Within r²SCAN+rVV10, a single Pd atom adsorbed on graphene is found to have a shortest interatomic distance to C at the equilibrium adsorption site (lowest in energy) of 2.16 angstrom, a height above the topmost atom of the clean surface at the most stable adsorption site of 2.18 angstrom, a QTAIM (Bader) charge at the minimum-energy site of 0.19 e and an abs(ms) of the adatom from Hirshfeld partitioning, lowest-energy adsorption site of 0.00 μ_B.
Within r²SCAN+rVV10, Ru/TiC(100) (single adatom, bare surface) is found to have an adatom–C bond length (shortest) at the lowest-barrier diffusion transition state of 1.86 angstrom, a height above the topmost atom of the clean surface at the saddle point of the lowest-barrier hop of 1.75 angstrom, a Bader charge at the transition state for the most favourable hop of -0.03 e and an adatom local spin magnetic moment, magnitude, by Hirshfeld analysis at the saddle of the minimum-barrier hop of 1.92 μ_B.